Simulation summary

Within WC, a two-dimensional crystal of SnPbNF (+1.2% in-plane biaxial strain) (remark: doubtful: it relaxed to a cell whose proportions differ from the given one's by over 8%) is found to have a density of states within about 0.2 eV of the Fermi level of 0.495 states/eV per atom, an energy relative to the unstrained cell of 1.591 meV/atom and a mean in-plane stress, positive in tension of 0.529 N/m.
CuRuNb$_2$ in P4mm was studied in DFT-PBE, where its density of states within about 0.2 eV of the Fermi level equals 0.665 states/eV per atom and its mean Fermi velocity equals 3.480 10⁵ m/s.
Zn$_3$FeC$_4$ in Immm was studied in DFT-PBEsol, where its density of states within about 0.2 eV of the Fermi level equals 0.291 states/eV per atom.
Bi$_2$Mo$_3$Zr$_3$ in R32 (under biaxial strain of -3% in the (0001) plane) was studied in DFT (LDA) (remark: doubtful), where its density of states within about 0.2 eV of the Fermi level equals 0.586 states/eV per atom.
Co$_2$RhRu in P3m1 (under biaxial strain of -1.5% in the (0001) plane) was studied in PW91, where its density of states within about 0.2 eV of the Fermi level equals 1.038 states/eV per atom, its mean Fermi velocity equals 3.735 10⁵ m/s, its spin polarisation near the Fermi level equals -6.77 % and its largest spin moment on one atom equals 1.679 μB.
TaLuP$_2$Cl$_2$ in R$\bar{3}$m (at 6 GPa) was studied in DFT-PBEsol, where its density of states within about 0.2 eV of the Fermi level equals 0.498 states/eV per atom.
Within DFT-PBEsol, Ti$_2$ZrN$_3$ in P$\bar{3}$m1 (at 5 GPa) is found to have a density of states within about 0.2 eV of the Fermi level of 0.346 states/eV per atom.
Within DFT (LDA), ordered Ni$_3$Ge$_{0.5}$Si$_{0.5}$ in P4/mmm (remark: doubtful: the average over energy may be far from the value at the Fermi level itself, and can even change the other way) is found to have a density of states within about 0.2 eV of the Fermi level of 0.464 states/eV per atom.